When H interstitial close to the Si(110)/SiO₂ interface (3.0 Å into the amorphous SiO2 from interface 2, bonded to 1 O at charge +1, bonded to 1 Si at charge -1) is calculated with r2SCAN (remark: one site in one model; one charge is only metastable; its depth differs with its charge; the same calculation in HSE06 missed its lab check), the energy of the +1/-1 charge transition level above the valence-band maximum of silicon is 0.95 eV.

We ran TASK on an O-vacancy–2H complex near the interface of a Si₄O₅N₂ overlayer on Si(001) (0.3 Å into the amorphous Si4O5N2 from interface 1) (remark: one site in one model; one charge is only metastable; the passivant doesn't stay bonded at the defect; its depth differs with its charge; the same calculation in HSE06 missed its lab check) and found that its energy of the +2/+1 charge transition level above the valence-band maximum of silicon is -1.19 eV.

When interstitial H near the interface of HfO2/SiO2 on Si(110) (1.2 Å into the Si from interface 1, the upper (110) face of Si against SiO2, bonded to 1 O at charge +1, bonded to 1 Si at charge -1) is calculated with HSE06 (remark: one site in one model; a metastable level; its depth differs with its charge; this method missed its lab check), the energy of the 0/-1 charge transition level above the valence-band maximum of silicon is 0.77 eV, the trap depth below the Si conduction band, 0/-1 transition is 0.35 eV, the Et − Ev (0/-1), a-SiO₂ is 4.31 eV, the conduction band minimum of amorphous SiO₂ minus the (0/-1) charge transition level is 3.16 eV, the Et − Ev (0/-1), a-HfO₂ is 3.63 eV and the conduction band minimum of amorphous HfO₂ minus the (0/-1) charge transition level is 1.92 eV.

When P on Si's site near the interface of HfO2 on Si(001) (0.4 Å into the Si from interface 1, the upper (001) face of Si against HfO2) is calculated with TASK (remark: one site in one model; one charge is only metastable; includes a wider rearrangement of the stack; the same calculation in HSE06 missed its lab check), the energy of the +1/0 charge transition level above the valence-band maximum of silicon is 1.36 eV.